Calculated properties

optB88-vdW//rev-vdW-DF2 predicts that Ru(PF₃)₅* dissociation into Ru(PF₃)₄* and PF₃* on O-precovered Ru(0001) (7.5 O/nm²) (surface cell area 1.59 nm²) (remark: the same calculation in rev-vdW-DF2 missed its lab check on clean surfaces' barriers; an adsorbed state may be short-lived) has a reverse activation barrier from the separately adsorbed products of 1.90 eV.
optB88-vdW//rev-vdW-DF2 predicts that H₂* + F* → HF* + H* on Mo(110) predosed to 7.1 F per nm² (surface cell area 1.12 nm²) (remark: the same calculation in rev-vdW-DF2 missed its lab check on clean surfaces' barriers; the layer rearranges into a higher form than its reference, and a lower one may exist; an adsorbed state may be short-lived) has a reverse activation barrier from the separately adsorbed products of 0.39 eV.
RPBE//rev-vdW-DF2 gives the reaction Ni(acac)* → Ni* + acac* on Al/Ni-terminated NiAl(110) precovered with 6.4 O per nm² (0.94 nm² cell, acac: acetylacetonate) (remark: the saddle has no imaginary mode on a rigid slab; the search may have missed a lower arrangement of the layer) a reverse activation barrier from the separately adsorbed products of 0.49 eV and an energy of the transition state less that on the clean surface, both relative to the gas of 0.00 eV.
RPBE//rev-vdW-DF2 predicts that SiH₄* → SiH₃* + H* on Rh(111) precovered with 7.0 Cl/nm² (surface cell area 1.01 nm²) (remark: an adsorbed state may be short-lived) has a reverse activation barrier from the separately adsorbed products of 0.04 eV.